First-principles data

compound; space group; case; theory; result
CdZnS2; P3m1; +1% biaxial strain in the (0001) plane; WC; "strain energy per atom 1.333 meV atom⁻¹; ⟨σ_∥⟩ (tension positive) 1.109 GPa"
SrPbRu2O6; I-42m; -1% biaxial strain in the (110) plane; MACE-MPA-0 (machine-learned potential); "strain energy per atom 1.800 meV atom⁻¹; ⟨σ_∥⟩ (tension positive) -2.289 GPa"
α-quartz silica; -; -0.5% biaxial strain in the (0001) plane; PET-OMAD-S+D3(BJ) (machine-learned potential); "strain energy per atom 0.157 meV atom⁻¹; ⟨σ_∥⟩ (tension positive) -0.408 GPa"
WMoO6; -; atomically thin sheet, -1.5% biaxial strain in its plane; LDA; "strain energy per atom 6.728 meV atom⁻¹; average in-plane stress σ_2D (+ tensile, − compressive) -4.260 N/m"
tantala; Pmmn; +1% biaxial strain in the (100) plane, other dimensions held; PET-OMat-S (machine-learned potential); "strain energy per atom 3.791 meV atom⁻¹; ⟨σ_∥⟩ (tension positive) 4.107 GPa"
B20 manganese monosilicide; -; +0.5% biaxial strain in the (001) plane; PET-OMat-S (machine-learned potential); "strain energy per atom 0.640 meV atom⁻¹; ⟨σ_∥⟩ (tension positive) 1.748 GPa"
ScInN2; R-3m; +1.2% uniaxial strain along [1-100]; PBE; "strain energy per atom 1.515 meV atom⁻¹; uniaxial stress (+ tensile, − compressive) 3.417 GPa"
MnFeCo2; P4mm; +0.5% uniaxial strain along [100]; MEAM (force field); "strain energy per atom 0.147 meV atom⁻¹; uniaxial stress (+ tensile, − compressive) 0.824 GPa"
Pb3HfNb2O9; Cmmm; -1% biaxial strain in the (001) plane; MACE-MPA-0 (machine-learned potential); "strain energy per atom 2.725 meV atom⁻¹; ⟨σ_∥⟩ (tension positive) -3.161 GPa"
HfTi4N5; R-3m; -2% biaxial strain in the (0001) plane; PET-OMAD-S (machine-learned potential); "strain energy per atom 10.86 meV atom⁻¹; ⟨σ_∥⟩ (tension positive) -9.272 GPa"
ZrGe2SiO8; Cmmm; -0.8% biaxial strain in the (001) plane; PBEsol; "strain energy per atom 1.718 meV atom⁻¹; ⟨σ_∥⟩ (tension positive) -3.118 GPa"
Al2NP; P3m1; +4.5% shear strain between [0001] and [1-100]; r²SCAN; "strain energy per atom 5.314 meV atom⁻¹; shear stress component 2.487 GPa"